r2SCAN+rVV10 run on a shorted capacitor of wurtzite Al0.67Sc0.33N (0001) between Ti-ended TiN(111) electrodes, 8 cation planes thick, ordered alloy with zigzag chains of the rarer cation, rock-salt TiN strained to fit the film, abrupt single-domain model, with Mo in place of the metal of the electrode's first plane at its top interface, polarized toward the top interface, at the interface that the polarization points away from (remark: not checked against measurements; the electrode is strained by up to 5.6%) finished: areal density of contacts from the film's N to the electrode's Ti = 25.3 per nm², shortest length of contacts from the film's N to the electrode's Ti = 2.22 Å, mean length of contacts from the film's N to the electrode's Ti = 2.29 Å, areal density of contacts from the film's Al to the electrode's Ti = 14.5 per nm², shortest length of contacts from the film's Al to the electrode's Ti = 2.62 Å, mean length of contacts from the film's Al to the electrode's Ti = 2.86 Å